DFT results

We ran the filling of voids (a learned potential's choice of filling) on CaLaBi (I4/mmm) (element: F) and found that its F atoms taken up per formula unit is 1.

We ran the filling of voids (a learned potential's choice of filling) on Pm3Ac2S4 (P-3m1) (element: F) and found that its F atoms taken up per formula unit is 2.